{"compound": "Hf4 S7 Se1", "space_group": "Cm, #8", "method": "r2SCAN+rVV10", "hole effective mass mh* harmonically averaged over directions [m₀]": 0.762}